crystal & space group & system & theory & result & experiment \\
\hline
VCrN & P31m & 1 + 1 superlattice & hybrid DFT (HSE06) & density of states within about 0.4 eV of the Fermi level 0.576 states/eV per atom; highest zone-centre vibration of the computed cell 698.7 cm⁻¹ & - \\
HfRhPdAg & Pmmm & - & SOGGA & volume 16 Å³/atom & - \\
NpAl$_{2}$ & P6/mmm & - & DFT-PBEsol & density 8.877 g/cm³; mean distance to the nearest neighbour 2.757 Å; lattice constant a 4.747 Å; lattice constant c 2.790 Å; mean distance from Al to its 11 nearest neighbours 2.932 Å & NpAl2 (Fd-3m): density = 8.189 g/cm³ (X-ray density) \\
ScTiRuCo & P4mm & - & DFT-PBEsol & density of states within about 0.4 eV of the Fermi level 0.509 states/eV per atom; spin polarisation near the Fermi level 5.62 %; largest spin moment on one atom 0.326 μB & - \\
CsAuSe2 & P4/mbm & - & hybrid DFT (HSE06) & density 6.047 g/cm³; mean distance to the nearest neighbour 2.802 Å; lattice constant a 8.448 Å; lattice constant c 3.754 Å; mean distance from Se to its 2 nearest neighbours 2.484 Å & - \\
SrCaGe$_{2}$N$_{2}$ & P2$_{1}$/m & 2 + 2 superlattice & hybrid DFT (HSE06) & bulk modulus 78 GPa & - \\
Nb$_{2}$SiB & P6$_{3}$/mmc & - & MACE-MPA-0 (machine-learned potential) & formation energy -0.6 eV/atom & - \\
In$_{4}$HgSeS$_{2}$ & P2/m & - & BEEF-vdW & density of states within about 0.4 eV of the Fermi level 0.363 states/eV per atom & - \\